{"formula": "Ag5 Au1 Cu1 Pd1", "sg": "No. 42", "xc": "GGA-PBEsol", "remark": "doubtful: it relaxed to a cell whose proportions differ from the given one's by over 8%", "calculated VBM–CBM gap [eV]": 0.00}
{"formula": "(0 1 0) Cu7 Ga2 Zn2 surface", "sg": "No. 44", "case": "5.4 Å film", "xc": "HSE", "calculated VBM–CBM gap [eV]": 0.00}
{"formula": "In6 Pt7 Rh1 Sc2", "sg": "No. 6", "xc": "HSEsol", "calculated VBM–CBM gap [eV]": 0.00}
{"formula": "Al5P2As3", "sg": "C2", "xc": "DFT-LDA", "calculated VBM–CBM gap [eV]": 1.49}
{"formula": "Au1 Cl4 K1", "sg": "No. 14", "xc": "HSE", "calculated VBM–CBM gap [eV]": 2.89}
{"formula": "TlCoBiCl6", "sg": "P312", "case": "(11-20) surface, 10.0 Å film", "xc": "r²SCAN", "remark": "doubtful: the cell isn't fully relaxed", "calculated VBM–CBM gap [eV]": 1.25}
{"formula": "(1 0 0) Ge1 Hf1 O4 surface", "sg": "No. 113", "case": "4.6 Å film", "xc": "HISS", "calculated VBM–CBM gap [eV]": 5.46}
{"formula": "In7GaSe8", "sg": "Cm", "xc": "N12", "calculated VBM–CBM gap [eV]": 0.41}